DFT results

Within HSE, BaMgRu<sub>2</sub>O<sub>8</sub> (I-4, no. 82) (remark: doubtful: it includes the strain energy of another functional's geometry) is found to have an E<sub>form</sub> of -1.36 eV/atom.

Within HSE, a neutral Rb vacancy in Rb2PdF3Cl (Amm2) (28-atom cell) is found to have a computed widest band gap in the vicinity of the Fermi level of 3.030 eV, a computed energy gap between occupied and unoccupied states of 0.157 eV, a net μ<sub>spin</sub> per cell of 1 Bohr magnetons and a maximum local spin moment of 0.194 Bohr magnetons.

MgTaIrZn (F-43m) was studied in HSE, where its computed energy gap equals 0.33 eV.

Within HSE, Ta<sub>8</sub>Au (I4/mmm, no. 139) is found to have a D(E) averaged from about 0.2 eV below to about 0.2 eV above E<sub>F</sub> of 0.582 states/eV per atom.